(0001)-oriented TiGe surface (P6₃/mmc), 12.7 Å film | r2SCAN (remark: doubtful: it includes the strain energy of another functional's geometry) | surface energy γ 1.31 J m⁻²
(110)-oriented MoCu₂Al surface (P4/mmm), 3.9 Å film | PET-OMAD-S (machine-learned potential) | surface energy γ 1.66 J m⁻²
Li3Sb (P63/mmc), (11-20) surface, 6.8 Å film | PBE+D3 (remark: doubtful: it includes the strain energy of another functional's geometry) | surface energy γ 0.80 J m⁻²
(100)-oriented D022 NbNi₃ surface, 7.2 Å film | SevenNet-l3i5 (machine-learned potential) | surface energy γ 1.92 J m⁻²